Simulation summary

[r2SCAN+rVV10] Cu2SiSe3(11-2) slab (space group No. 9): surface energy per unit area = 0.57 J/m^2
[r2SCAN+rVV10] Ga4SnSb2Se (space group No. 121): ΔE_f = -0.23 eV atom⁻¹
[DFT-r2SCAN] Fe8Ga (space group No. 148): mean atomic volume = 11.9 Å³/atom
[DFT-HSE06] Ga8As7P (space group No. 216): computed band gap in the presence of spin-orbit coupling = 1.32 eV, theoretical density = 5.11 g/cc, formation energy with respect to competing phases = 4 meV per atom
[DFT-r2SCAN] Ni2GeP(210) slab (space group No. 57), without spin polarization: surface energy per unit area = 1.30 J/m^2
[DFT-r2SCAN] SrFe2Ge2 (space group No. 12): theoretical density = 6.13 g/cc, E_coh per atom = 4.04 eV atom⁻¹, total DOS at the Fermi energy = 0.381 per eV per atom
[DFT-r2SCAN] LaCo9Si4(112) slab (space group No. 140): surface energy per unit area = 2.20 J/m^2
[r2SCAN with spin-orbit coupling in second variation] Fe6Ge2Si (space group No. 189): orbital magnetic moment of the most magnetic atom (r2SCAN) = 0.053 μ_B
[r2SCAN+U+rVV10] MnFeSiO4 (space group Pnma): site magnetic moment (max.) = 4.24 μ_B, μ_0M = 0.00 T, ferromagnetic stabilization energy relative to the lowest competing magnetic order = -24 meV per magnetic atom
[DFT-r2SCAN] SnGeO4 (space group No. 13): G = 112 GPa, Young's modulus (Y) = 290 GPa
[r2SCAN+rVV10] LaCd3As3 (space group P63/mmc): theoretical density = 6.37 g/cc, formation energy with respect to competing phases = -16 meV per atom, E_coh per atom = 3.15 eV atom⁻¹
[r2SCAN+U] HfTi2O6 (space group No. 12): compression modulus = 174 GPa